crystal	symmetry	theory	result	experiment
monoclinic hafnium tantalum oxide (HfTa$_{2}$O$_{7}$)	C2/c	r2SCAN meta-GGA	ρ$_{calc}$ 8.88 g/cc; formation energy ΔE$_{cp}$ relative to the most competing phases 11 meV/atom; cohesive energy per atom 7.51 eV/atom	-
orthorhombic ordered BeSn$_{0.5}$Ge$_{0.5}$As$_{2}$	P222$_{1}$	r²SCAN+rVV10	ρ$_{calc}$ 5.08 g/cc; formation energy ΔE$_{cp}$ relative to the most competing phases 13 meV/atom; cohesive energy per atom 3.68 eV/atom	-
tetragonal BaAgSF	P4/nmm	r²SCAN+rVV10	ρ$_{calc}$ 5.95 g/cc; formation energy ΔE$_{cp}$ relative to the most competing phases -53 meV/atom; cohesive energy per atom 4.64 eV/atom	-
monoclinic Na$_{2}$ZnSiO$_{4}$	Pc	r²SCAN+rVV10	ρ$_{calc}$ 3.43 g/cc; formation energy ΔE$_{cp}$ relative to the most competing phases -18 meV/atom; cohesive energy per atom 4.89 eV/atom	density = 3.4 g/cm³ (single crystal)
L21 Ni$_{2}$HfGa	-	r2SCAN meta-GGA	ρ$_{calc}$ 11.11 g/cc; formation energy ΔE$_{cp}$ relative to the most competing phases 56 meV/atom; cohesive energy per atom 5.18 eV/atom; Fermi-level density of states 0.68 per eV per atom	-
tetragonal ordered Ag$_{2}$Hg$_{0.5}$Cd$_{0.5}$GeS$_{4}$	P-4	r2SCAN meta-GGA	ρ$_{calc}$ 5.14 g/cc; formation energy ΔE$_{cp}$ relative to the most competing phases 5 meV/atom; cohesive energy per atom 3.14 eV/atom	-
orthorhombic rhenium manganese boride (Re$_{2}$MnB$_{6}$)	Cmcm	r2SCAN meta-GGA	ρ$_{calc}$ 10.51 g/cc; formation energy ΔE$_{cp}$ relative to the most competing phases 58 meV/atom; cohesive energy per atom 6.47 eV/atom; Fermi-level density of states 0.22 per eV per atom	-
hexagonal calcium beryllium oxide (CaBe$_{3}$O$_{4}$)	P-62c	r2SCAN meta-GGA	ρ$_{calc}$ 2.79 g/cc; formation energy ΔE$_{cp}$ relative to the most competing phases 77 meV/atom; cohesive energy per atom 6.05 eV/atom	-
Pr2CoSi	R3m	r²SCAN+rVV10	ρ$_{calc}$ 5.80 g/cc; formation energy ΔE$_{cp}$ relative to the most competing phases 102 meV/atom; Fermi-level density of states 0.80 per eV per atom	-
NdBeSiBN4	P31c	r2SCAN meta-GGA	ρ$_{calc}$ 4.74 g/cc; formation energy ΔE$_{cp}$ relative to the most competing phases 50 meV/atom	-
triclinic LiB$_{20}$N$_{20}$	P-1	r²SCAN+D4	ρ$_{calc}$ 2.35 g/cc; formation energy ΔE$_{cp}$ relative to the most competing phases 44 meV/atom; Fermi-level density of states 0.03 per eV per atom	-
monoclinic Fe$_{3}$Al$_{8}$ intermetallic	C2/c	r2SCAN meta-GGA	ρ$_{calc}$ 4.27 g/cc; formation energy ΔE$_{cp}$ relative to the most competing phases 10 meV/atom; cohesive energy per atom 4.11 eV/atom; Fermi-level density of states 0.25 per eV per atom	-
Pb8Cr7OsO32	P1	r2SCAN meta-GGA	ρ$_{calc}$ 6.38 g/cc; formation energy ΔE$_{cp}$ relative to the most competing phases 20 meV/atom; cohesive energy per atom 4.72 eV/atom	-
Cu2FeS3	Pnma	r2SCAN meta-GGA	ρ$_{calc}$ 4.29 g/cc; formation energy ΔE$_{cp}$ relative to the most competing phases 53 meV/atom; cohesive energy per atom 3.96 eV/atom; Fermi-level density of states 0.52 per eV per atom	-
triclinic Mg$_{2}$Cd$_{15}$Si$_{6}$B$_{2}$O$_{32}$	P-1	r2SCAN meta-GGA	ρ$_{calc}$ 5.73 g/cc; formation energy ΔE$_{cp}$ relative to the most competing phases 60 meV/atom; cohesive energy per atom 4.70 eV/atom	-
rhombohedral PbPd$_{7}$BrF$_{15}$	R3	r²SCAN0	ρ$_{calc}$ 6.61 g/cc; formation energy ΔE$_{cp}$ relative to the most competing phases 62 meV/atom	-
Ga3AlTa2Sb2O16	P2	r2SCAN meta-GGA	ρ$_{calc}$ 7.25 g/cc; formation energy ΔE$_{cp}$ relative to the most competing phases 22 meV/atom; cohesive energy per atom 5.59 eV/atom	-
orthorhombic vanadium oxide (V$_{2}$O$_{5}$)	Fdd2	r²SCAN+U	ρ$_{calc}$ 2.37 g/cc; formation energy ΔE$_{cp}$ relative to the most competing phases 54 meV/atom	V2O5 (orthorhombic, Pmmn): density = 3.35 g/cm³ (theoretical density)
tetragonal Mg$_{2}$RhPt$_{2}$ intermetallic	I4/mmm	GGA-PBEsol	ρ$_{calc}$ 11.95 g/cc; Fermi-level density of states 0.53 per eV per atom	-
monoclinic cesium beryllium iodide (Cs$_{2}$BeI$_{4}$)	P2$_{1}$/m	r²SCAN+rVV10	ρ$_{calc}$ 4.32 g/cc; formation energy ΔE$_{cp}$ relative to the most competing phases -8 meV/atom; cohesive energy per atom 2.96 eV/atom	-
Ba4MnCu4Al	P2/m	r²SCAN+rVV10	ρ$_{calc}$ 4.73 g/cc; formation energy ΔE$_{cp}$ relative to the most competing phases 44 meV/atom; cohesive energy per atom 3.33 eV/atom; Fermi-level density of states 0.74 per eV per atom	-
triclinic K$_{5}$Tl(CN$_{2}$)$_{3}$	P1	r2SCAN meta-GGA	ρ$_{calc}$ 3.14 g/cc; formation energy ΔE$_{cp}$ relative to the most competing phases 25 meV/atom; cohesive energy per atom 4.34 eV/atom	-
monoclinic lutetium copper sulfide (LuCuS$_{2}$)	C2/m	r²SCAN+rVV10	ρ$_{calc}$ 6.57 g/cc; formation energy ΔE$_{cp}$ relative to the most competing phases 56 meV/atom; cohesive energy per atom 5.21 eV/atom	-
tetragonal ZrSiSe	I4/mmm	r²SCAN+rVV10	ρ$_{calc}$ 5.93 g/cc; formation energy ΔE$_{cp}$ relative to the most competing phases 52 meV/atom; cohesive energy per atom 5.69 eV/atom; Fermi-level density of states 0.22 per eV per atom	ZrSiSe (tetragonal, P4/nmm): density = 5.98 g/cm³ (X-ray density)